{"compound": "Y2Te2Se", "system": "atomically thin sheet, bilayer, one layer rotated by 180°, Te directly above Te", "method": "r²SCAN+D3(BJ)-ATM", "valence band maximum below the vacuum level [eV]": 6.15}
{"compound": "PbBr2", "system": "sheet", "method": "DFT (r2SCAN)", "calculated direct band gap [eV]": 3.634}
{"compound": "hexagonal In", "space_group": "P6_3/mmc", "method": "DFT (PBE)", "electronic density of states near the Fermi level (within about 0.4 eV) [states/eV per atom]": 0.473}
{"compound": "NbSeTe", "system": "atomically thin sheet, bilayer, 180° twist, Se above a hollow site", "method": "SCAN", "remark": "doubtful", "workfunction [eV]": 5.05}